First-principles data

Formula & Case & Method & r_H–N (bond formed during the reaction) [Å] & H-N Mayer bond order (bond formed by the reaction) \\
\hline
product complex of the gas-phase protolysis Hf(N(CH3)2)3Cp + HCOOH → Hf(N(CH3)2)2(HCOO)Cp + HN(CH3)2 & multiplicity: singlet & ωB97X-D3(BJ) & 1.02 & 0.92 \\
product complex (PC) of the gas-phase protolysis reaction Sb(N(CH$_{3}$)$_{2}$)3 + HCl → Sb(N(CH$_{3}$)$_{2}$)2Cl + HN(CH$_{3}$)$_{2}$ & multiplicity: singlet & ωB97X-D3(BJ) & 1.01 & 0.96 \\